First-principles data

Task: estimate the r2SCAN result for CaThGe3O9 [No. 148].
Answer: formation energy -2.54 eV/atom

Q: What does r2SCAN give for V2TcFe [Fm-3m]?
A: The formation energy is -0.22 eV/atom.

Task: estimate the r2SCAN result for KGaW6Te6 [No. 174].
Answer: formation energy -0.21 eV/atom

Q: What does r2SCAN give for V5O9 [No. 15]?
A: The formation energy is -2.63 eV/atom.
Experiment gives V5O9 (P-1) a formation enthalpy of -3380.4 kJ/mol (298 K).

Task: estimate the r2SCAN result for SrCaCu2Al [Imm2].
Answer: formation energy -0.17 eV/atom

Task: estimate the r²SCAN+rVV10 result for OsInGa2 [No. 113].
Answer: formation energy -0.20 eV/atom

Task: estimate the r²SCAN+rVV10 result for Ge2ClF3 [No. 198].
Answer: formation energy -1.87 eV/atom

Q: What does r2SCAN give for LaCoSb2 [No. 129]?
A: The formation energy is -0.73 eV/atom.

Task: estimate the r²SCANh result for Sr4GeTe2 [No. 122].
Answer: formation energy -1.43 eV/atom

Q: What does r2SCAN give for FePd13 [C2/m]?
A: The formation energy is 0.03 eV/atom.

Q: What does r2SCAN give for β-Zn2V2O7 [C2/m]?
A: The formation energy is -2.22 eV/atom.

Q: What does r²SCAN+U give for Al2VO4 [No. 62]?
A: The formation energy is -2.96 eV/atom.